Calculated properties

compound & space group & method & real dielectric function ε$_1$(633 nm) & Im(ε) at 633 nm \\
\hline
tetragonal AlCu$_2$Zn & P4/mmm & DFT-r2SCAN & 3.7 & 27 \\